First-principles data

With r2SCAN+rVV10, we obtain for the reaction 1/2 Cl2(g) → Cl(surface) on initially bare Au(111), after adsorbing 20.6 Cl per nm² (0.87 nm² cell) (remark: this method missed its lab check; a lower structure may exist; a rebuilt layer, which a real surface needn't reach) a mean reaction energy (from zero up to this coverage) of -0.75 eV and a mean reaction energy (from 13.7 per nm² up to this coverage) of -0.48 eV.
With r2SCAN+rVV10, we obtain for a surface O atom (bonded to H and In, and to Zn of the adsorbate; donating an H bond to O; 2.1 Å below the adsorbate-free surface's top heavy atom) beside the adsorbed product of the step O-H* + O-ZnEt* → (O)2Zn* + C2H6 (earlier: ZnEt2 binds at O-H and loses Et as C2H6) on amorphous InGaZnO4 with 6.9 OH groups/nm² (adsorbed at a surface density of 0.86 × 10¹⁴ per cm²) (remark: one small patch, and a learned potential made the glass; the surface is metastable, as it has a lower form; the product may have lower forms) a bond length O-H of 0.99 Å, a bond length O-In of 2.30 Å, a bond length O-Zn (to the adsorbate) of 1.86 Å and a hydrogen-bond length from H to its acceptor (donated to O) of 1.65 Å.
With RPBE, we obtain for Cu at the coincidence-site interface formed by Ir(111) and wurtzite-type AlN(000-1) with N termination (interfacial solute density of one atom per 0.77 nm², 4:3 surface cells in coincidence at 30°, AlN side strained by 1% and 1%) (remark: the same calculation in r2SCAN missed its lab check; an idealized interface, with no sites tried inside the AlN; the fracture surfaces are metastable; includes a transfer of charge that parted faces wouldn't have) a Rice-Wang change in the work of separation per solute atom (negative if embrittling) (solute on the AlN fracture surface) of -0.17 eV.
Calculations on fluorinated anatase TiO2(101), with 5.2 terminal F and 5.2 bridging F per nm², after adsorbing 6.9 HF per nm² (A = 1.16 nm² per surface cell) with r2SCAN+rVV10 (remark: a rebuilt layer, which a real surface needn't reach) yield a mean Bader charge (added F bonded to 1 Ti) of -0.62 e and a mean F-Ti bond length (added F bonded to 1 Ti) of 1.778 Å.
With LC-ωPBE-D3(BJ)/SMD//B3LYP-D4, we obtain for the wet-etch step in which H3PO4 in water breaks the B-O bond of the B2O3 cluster model B(OH)2-OB(OH)2 (3 additional explicit water molecules, 1 M etchant, associative mechanism) (remark: this method missed its lab check) a Gibbs energy of the first intermediate relative to the separated reactants (adduct, 25 °C) of 31.6 kJ/mol.
With DFT (r2SCAN), we obtain for an O atom (bonded to 2 In and 2 Zn; 3.63 Å from the defect) at interstitial H (charge +1; as a hydroxyl; nearest metals Ga at 2.3 Å, In at 2.5 Å, Ga at 2.8 Å, In at 2.9 Å and Zn at 3.0 Å) in amorphous multicomponent oxide with In, Ga and Zn cations in a mole ratio of 5:1:3 (remark: not checked against measurements; a learned potential made the glass; includes a lasting rearrangement of the glass; without the cell's charged background, about 0.2 eV higher per unit of positive charge; with the core hole its sign may differ) an initial-state O 1s binding-energy shift (relative to its element's mean in the defect-free film) of -0.07 eV and an initial-state O 1s binding-energy shift (relative to the same atom without the defect) of 0.13 eV.
Calculations on the reaction Hacac* → acac* + H* on Al-terminated Ni2Al3(10-11) (Hacac: acetylacetone (enol), acac: acetylacetonate) with rev-vdW-DF2 (remark: this method missed its lab check) yield an activation barrier from the adsorbed reactant of 1.13 eV and an energy of the transition state relative to the gas-phase reactant of -1.69 eV.
With r2SCAN+rVV10, we obtain for the reaction Si-O + HBr → Si-Br + H-O of one molecule with one Si-O bond in amorphous silicon oxyfluoride (SiOF) whose F atomic fraction is 7% (represented by Si36F8O68) (at one 1.59 Å bond picked as typical, with the attacked Si bonded to 1 F and 3 O, and the leaving O to 2 Si at an angle of 153° to the bond, at the transition state) (remark: the glass is a bond-switching model; the attacked bond doesn't fully break) a Bader charge of the attacked Si of 3.17 e, a Bader charge of the leaving O of -1.53 e, a Bader charge of the molecule's Br of -0.66 e and a Bader charge of the transferred H of 0.68 e.